First-principles data

compound & case & functional & result \\
\hline
gaseous GeH2(iBu) & name: dihydrido(isobutyl)germanium & ωB97X-D3(BJ) & Ge-H distance (center to ligand) 1.547 Å; Ge-C distance (center to ligand) 1.963 Å; smallest C-Ge-H angle 110 degrees; largest C-Ge-H angle 111 degrees; H-Ge-H angle 109 degrees \\
transition state in the aqueous oxidation of the Ge-H bond of GeH(GeH3)2-H (a cluster model of germanium) by H2O2 with NH3 & 3 further explicit waters, etchant at 1 mol/L, its parts already together, one-step oxidation; at this point: Ge-O forms, H-O forms, Ge-H breaks, O-O breaks and H transfer & B3LYP-D4/C-PCM & Ge-H distance (bond to the leaving group) 1.654 Å; magnitude of the imaginary frequency 768 cm-1; Ge-O distance (forming bond) 2.870 Å; angle between the forming bond and the bond to the leaving group 12 degrees \\